Calculated properties

When orthorhombic In2 Mg5 (space group Ibam) (at the r2SCAN equilibrium geometry, lattice constants ordered c < a < b) is calculated with r²SCAN + Boltzmann transport with a constant mean free path (remark: this method missed its lab check; the bands' parts of the mean Hall coefficient nearly cancel, so unequal scattering could change even its sign), the nH(295 K) from the magnitude of the mean Hall coefficient is 18.2 ×10²² cm⁻³ and the 295 K Hall mobility per nm of MFP is 0.217 cm²/(V s).

We ran r²SCAN + Boltzmann transport with a constant mean free path on tetragonal Cu4 Rb1 Se3 (space group P4/mmm) (at the r2SCAN equilibrium geometry) (remark: this method missed its lab check; so anisotropic that a polycrystal's value can lie far from the mean) and found that its nH(295 K) from the magnitude of the mean Hall coefficient is 0.534 ×10²² cm⁻³ and its 295 K Hall mobility per nm of MFP is 3.51 cm²/(V s).

We ran r²SCAN + Boltzmann transport with a constant mean free path on cubic Pd1 Si1 Sr1 (space group P213) (at the r2SCAN equilibrium geometry) (remark: this method missed its lab check) and found that its nH(295 K) from the magnitude of the mean Hall coefficient is 0.542 ×10²² cm⁻³ and its 295 K Hall mobility per nm of MFP is 2.80 cm²/(V s).

When V3CP (space group Cmcm) (r2SCAN structure, axes a < c < b) is calculated with HSE06 + Boltzmann transport with a constant mean free path (remark: the same calculation in r2SCAN missed its lab check; so anisotropic that a polycrystal's value can lie far from the mean), the nH(295 K) from the magnitude of the mean Hall coefficient is 4.09 ×10²² cm⁻³ and the 295 K Hall mobility per nm of MFP is 1.23 cm²/(V s).

When orthorhombic La1 Ni1 Si2 (space group Cmcm) (at the r2SCAN equilibrium geometry, lattice constants ordered c < a < b) is calculated with LAK + Boltzmann transport with a constant mean free path (remark: the same calculation in r2SCAN missed its lab check; so anisotropic that a polycrystal's value can lie far from the mean), the nH(295 K) from the magnitude of the mean Hall coefficient is 3.29 ×10²² cm⁻³ and the 295 K Hall mobility per nm of MFP is 1.24 cm²/(V s).

When HfOs2 (space group P63/mmc) (r2SCAN structure) is calculated with r²SCAN + Boltzmann transport with a constant mean free path (remark: this method missed its lab check; the bands' parts of the mean Hall coefficient nearly cancel, so unequal scattering could change even its sign), the nH(295 K) from the magnitude of the mean Hall coefficient is 6.35 ×10²² cm⁻³ and the 295 K Hall mobility per nm of MFP is 0.616 cm²/(V s).

We ran PBEsol + Boltzmann transport with a constant mean free path on orthorhombic Pd1 Si1 Y1 (space group Pmmn) (at the r2SCAN equilibrium geometry, lattice constants ordered a < c < b) (remark: the same calculation in r2SCAN missed its lab check; so anisotropic that a polycrystal's value can lie far from the mean) and found that its nH(295 K) from the magnitude of the mean Hall coefficient is 1.53 ×10²² cm⁻³ and its 295 K Hall mobility per nm of MFP is 1.62 cm²/(V s).

We ran r²SCAN + SOC + Boltzmann transport with a constant mean free path on BaPtSb (space group P-6m2) (r2SCAN structure) (remark: the same calculation in r2SCAN missed its lab check; without dispersion, so weakly bound layers or chains may lie too far apart; so anisotropic that a polycrystal's value can lie far from the mean) and found that its nH(295 K) from the magnitude of the mean Hall coefficient is 0.947 ×10²² cm⁻³ and its 295 K Hall mobility per nm of MFP is 3.68 cm²/(V s).

We ran PBEsol + Boltzmann transport with a constant mean free path on orthorhombic Al2 Lu1 Ni1 (space group Cmcm) (at the r2SCAN equilibrium geometry, lattice constants ordered a < c < b) (remark: the same calculation in r2SCAN missed its lab check; so anisotropic that a polycrystal's value can lie far from the mean) and found that its nH(295 K) from the magnitude of the mean Hall coefficient is 2.19 ×10²² cm⁻³ and its 295 K Hall mobility per nm of MFP is 1.72 cm²/(V s).

When tetragonal As2 K1 Rh2 (space group I4/mmm) (at the r2SCAN equilibrium geometry) is calculated with PBEsol + Boltzmann transport with a constant mean free path (remark: the same calculation in r2SCAN missed its lab check; so anisotropic that a polycrystal's value can lie far from the mean), the nH(295 K) from the magnitude of the mean Hall coefficient is 0.862 ×10²² cm⁻³ and the 295 K Hall mobility per nm of MFP is 2.98 cm²/(V s).

When YNi4B (space group P6/mmm) (r2SCAN structure) is calculated with PBEsol + Boltzmann transport with a constant mean free path (remark: the same calculation in r2SCAN missed its lab check; so anisotropic that a polycrystal's value can lie far from the mean), the nH(295 K) from the magnitude of the mean Hall coefficient is 13.8 ×10²² cm⁻³ and the 295 K Hall mobility per nm of MFP is 0.287 cm²/(V s).

When rhombohedral La2 Rh7 (space group R-3m) (at the r2SCAN equilibrium geometry) is calculated with HSE06 + Boltzmann transport with a constant mean free path (remark: the same calculation in r2SCAN missed its lab check; so anisotropic that a polycrystal's value can lie far from the mean), the nH(295 K) from the magnitude of the mean Hall coefficient is 5.28 ×10²² cm⁻³ and the 295 K Hall mobility per nm of MFP is 0.909 cm²/(V s).

When cubic Al1 Nb1 Ni2 (space group Fm-3m) (at the r2SCAN equilibrium geometry) is calculated with r²SCAN + SOC + Boltzmann transport with a constant mean free path (remark: the same calculation in r2SCAN missed its lab check; the lattice has imaginary phonons at 295 K in one or more functionals), the nH(295 K) from the magnitude of the mean Hall coefficient is 2.07 ×10²² cm⁻³ and the 295 K Hall mobility per nm of MFP is 2.39 cm²/(V s).

When tetragonal Ni12 P5 (space group I4/m) (at the r2SCAN equilibrium geometry) is calculated with LAK + Boltzmann transport with a constant mean free path (remark: the same calculation in r2SCAN missed its lab check), the nH(295 K) from the magnitude of the mean Hall coefficient is 13.6 ×10²² cm⁻³ and the 295 K Hall mobility per nm of MFP is 0.299 cm²/(V s).

When tetragonal In1 Ni2 Y2 (space group P4/mbm) (at the r2SCAN equilibrium geometry) is calculated with r²SCAN + SOC + Boltzmann transport with a constant mean free path (remark: the same calculation in r2SCAN missed its lab check), the nH(295 K) from the magnitude of the mean Hall coefficient is 13.7 ×10²² cm⁻³ and the 295 K Hall mobility per nm of MFP is 0.289 cm²/(V s).

When orthorhombic Os1 Ta1 Te4 (space group Pmn21) (crystal structure from r²SCAN, cell edges a, b, c in order of increasing length) is calculated with r²SCAN + SOC + Boltzmann transport with a constant mean free path (remark: the same calculation in r2SCAN missed its lab check; without dispersion, so weakly bound layers or chains may lie too far apart; so anisotropic that a polycrystal's value can lie far from the mean), the nH(295 K) from the magnitude of the mean Hall coefficient is 0.863 ×10²² cm⁻³ and the 295 K Hall mobility per nm of MFP is 1.17 cm²/(V s).